| crystal | space group | case | theory | remark | result |
|---|---|---|---|---|---|
| (0001) surface of cobalt with one adatom | - | reaction Co* + 2 HCl(g) + 2 CO(g) → CoCl2(CO)2(g) + H2(g) at the added Co atom (originally bonded to 3 Co), 1.31 nm² cell | r2SCAN+rVV10 | not checked against measurements; another spin state is close in energy | overall reaction energy, normalised to the number of atoms removed -1.90 eV |
| Nb | Im-3m, no. 229 | glide by [001] on the (100) slip plane | r²SCAN | - | slip vector magnitude 3.304 Å |
| interstitial H in amorphous In-Ga-Zn-O with an In:Ga:Zn atomic ratio of 4:2:3 | - | - | HSE06 (relaxed in HSE06) | a learned potential made the glass; probably too shallow; leaves out levels buried in the valence band | inter-site standard deviation of the occupied Kohn-Sham eigenvalue of H, charge -1 0.22 eV |
| the gas-phase reaction Si(CH3)3(OH) → Si(CH2)(CH3)2 + H2O | - | - | RPBE//PBE0-D3(BJ) | the same calculation in ωB97M-V missed its lab check on main-group barriers | ΔH‡_298 (single step) 278.0 kJ/mol |
| adsorbed InCl3 on clean Pnma NiSi(010), with b the shortest cell edge | - | coverage 0.89 per nm², reacted: split into In (on Ni) and 3 × Cl (on Si), 3 In-Cl bonds opened | r2SCAN+rVV10 | not checked against measurements; the thin slab distorts; counts from the monomer, though the vapour can be largely dimers; the surface is metastable, as it has a lower form; other products may be lower | reaction energy for chemisorption from the gas, with reaction at the surface (negative = exothermic) -4.04 eV |
| the aqueous cleavage of the Ta-O bond of TaO(OH)2-OTaO(OH)2 (a cluster model of Ta2O5) by H3PO4 | - | 3 further explicit waters, etchant at 1 mol/L, a path on which the metal first binds the new group | LC-ωPBE-D3(BJ)/SMD//B3LYP-D4 | this method missed its lab check; includes the metal's uptake of water; the metal may hold too few waters; forms with a further bridge, which can be much lower, were left out | relative Gibbs energy of the post-reaction complex (25 °C, separated reactants as zero) -77.5 kJ/mol |
| interstitial O2 in amorphous In-Ga-O (In:Ga = 1:2) | - | at a site beside a void where it rests at charge 0 as a triplet O2 molecule, with O bonded to no metal, and O bonded to no metal | HSE06 (relaxed in HSE06) | a learned potential made the glass; not checked against measurements, and a related check on crystals missed; one site in one model; includes a lasting rearrangement of the glass | (0/2-) charge transition level below the CBM 0.47 eV; (-/2-) charge transition level below the CBM 0.40 eV |
| polar orthorhombic HfO2 containing Zr on 75% of the cation sites in a planar arrangement, adjacent cation planes normal to the a axis being filled in turn | - | stress-free, Zr24Hf8O64 cell, single domain, axis 1 the long one and 3 along the polarization as counted from fluorite | LDA | not checked against measurements | d33 -3.2 pm/V; d31 -0.9 pm/V; d32 -2.6 pm/V; d15 -1.9 pm/V; d24 8.4 pm/V; d33,f of a substrate-clamped film along the c axis -4.48 pm/V |
| vacant O site with NH introduced, near the interface of amorphous Al2O3 on amorphous InGaZnO4 | - | 0.7 Å into the amorphous InGaZnO4 from interface 2 | HSE06 | one site in one model; this method missed its lab check | isotropic 14N hyperfine parameter at the most spin-polarized atom in charge state +1 25.8 MHz |
| second transition state in the aqueous cleavage of the Sn-O bond of Sn(OH)3-OSn(OH)3 (a cluster model of SnO2) by oxalic acid | - | 3 further explicit waters, etchant at 1 mol/L, a path on which the metal first binds the new group; at this point: H transfer | ωB97M-V/SMD//B3LYP-D4 | - | WBI(Sn–O_leaving) 0.53; partial charge on the central Sn from IAO population analysis 1.98 e; IAO partial charge of the leaving oxygen atom -0.94 e |
| fluorinated bixbyite In2O3(111), F areal density 3.4 × 10¹⁴ cm⁻² | - | reaction In* + 3 F* + HCOOH(g) → In vacancy + InF2(HCOO)(g) + HF(g) at a top In atom (originally bonded to 3 O and 3 F), 1.78 nm² cell | HSE06-D3(BJ)//r2SCAN+rVV10 | r2SCAN+rVV10 missed its lab check on which materials etch | overall reaction energy, normalised to the number of atoms removed 5.57 eV |
| amorphous HfO2 with 6.7×10¹⁴ OH/cm² | - | reaction O-H* + Ru(EtCp)2 → O-Ru(EtCp)* + EtCpH (Ru(EtCp)2 = bis(ethylcyclopentadienyl)ruthenium) at a full inhibitor layer of (dimethylamino)trimethylsilane (bound by SiMe3(NMe2) + H* → SiC3H9* + C2H7N; 2.5 per nm²), 1.19 nm² cell | r2SCAN+rVV10 | an unconfirmed saddle; one patch of a glass that a learned potential made | interatomic distance between the reacting hydrogen and carbon atoms at the transition state 1.09 Å; interatomic distance between the reacting ruthenium and oxygen atoms at the transition state 2.78 Å; interatomic distance between the reacting oxygen and hydrogen atoms at the transition state 2.09 Å; minimum reacting Ru-C separation at the transition state among 5 2.15 Å; rTS(Ru–C), longest of 5 reacting contacts 2.61 Å |
| low-density amorphous structure of InGaZnO4 at 5.53 grams per cubic centimetre | - | Ga atom (bonded to 4 O; 3.64 Å from the defect) at interstitial H (charge -1; as H on metal; nearest metals Zn at 1.6 Å, Zn at 1.7 Å, In at 2.3 Å, Ga at 3.3 Å and Zn at 3.5 Å) | LAK on r2SCAN geometries | such values missed their lab check; a learned potential made the glass; usually not the lowest form at this charge | C_Q (e²qQ/h) of ⁷¹Ga 14.5 MHz |
| gaseous SeHBr⁻ | - | doublet, anion of: bromohydridoselenium | ωB97X-D3(BJ) | - | harm. freq. (mode 1/3, ascending) 142 cm^-1; harm. freq. (mode 2/3, ascending) 381 cm^-1; harm. freq. (mode 3/3, ascending) 2492 cm^-1 |
| prereaction complex for the ligand exchange Ta(CH3)3Cl2(g) + Si2H6(g) → TaH(CH3)3Cl(g) + SiH3SiH2Cl(g) | - | singlet | ωB97M-V//ωB97X-D3(BJ) | not checked against measurements | 298 K enthalpy referenced to the isolated reactants -9.4 kJ/mol |
| pair of neutral Br and Hg atoms in vacuum | - | lowest electronic state found | scalar-relativistic r2SCAN | - | HOMO energy at 1.4 Å -3.97 eV; HOMO energy at 1.5 Å -4.21 eV; HOMO energy at 1.6 Å -4.46 eV; HOMO energy at 1.8 Å -4.95 eV; HOMO energy at 2 Å -5.44 eV; HOMO energy at 2.2 Å -5.89 eV |